Calculated properties

hybrid DFT (HSE06) run on O vacancy near the interface of orthorhombic HfO2(100) on amorphous SiO2, 5.0 Å into the amorphous SiO2 from interface 1, total charge 0, reaction: Si-Si + H2O → Si-OH + H-Si (remark: one path at one site in one model; may include a change elsewhere in the stack; not checked against measurements) finished: transition-state energy relative to the isolated neutral site and gas-phase H2O = 1.20 eV